Calculated properties

At the one-shot HSE06 on r²SCAN+rVV10 orbitals and geometries level, a vacuum-separated ZrO2 (101) slab containing 12 cation planes and constructed from the non-centrosymmetric orthorhombic structure (space group Pca2_1) (polar c axis, bare surfaces, positive and negative faces defined by the polarization before relaxation) (remark: not checked against measurements; the film left that phase as it relaxed, and what it became depends on the search; the k-mesh can miss a band edge) shows an electron affinity E_vac − EC on the side with positive bound polarization charge of 1.38 eV and an electron affinity (EA) on the face with negative polarisation charge of 1.38 eV.
According to HSE06 on r²SCAN+rVV10 geometries, a substrate-free Hf0.5Zr0.5O2 film 6 cation layers thick, cut parallel to the (001) plane of the monoclinic P21/c crystal (layered Hf/Zr ordering, 3 adsorbed H2O per face, 27 Å² surface cell) (remark: not checked against measurements; some molecules are loosely bound and turn easily; sensitive to the arrangement of H; the k-mesh can miss a band edge) has an electron affinity from the bulk band edge for the surface with the higher vacuum level of 2.44 eV and an electron affinity E_vac − EC (bulk EC, lower of the two faces' vacuum levels) of 1.26 eV.